Computed values

r2SCAN meta-GGA predicts that the F dopant at the O site of amorphous In-Zn-O with cation ratio In:Zn = 5:1 (O site with Zn–O = 2.07 Å and In–O = 2.16, 2.19, 2.33 Å before defect formation) (remark: a learned potential made the glass; not checked against measurements; one site in one model; one of its charges may have a lower form; includes a lasting rearrangement of the glass; in a larger cell the conduction band may take its electrons) has a (+1/−1) defect level below the bottom of the conduction band of -1.37 eV.